Simulation summary

Within r²SCAN, of the electrons alone, at long wavelengths, KBi3O6 in #146 is found to have an index of refraction (n) of 2.464 and a birefringence δ of 0.004.
Within r²SCAN, LiMoP in #216 is found to have a magnetic moment of 0.36 μB per atom.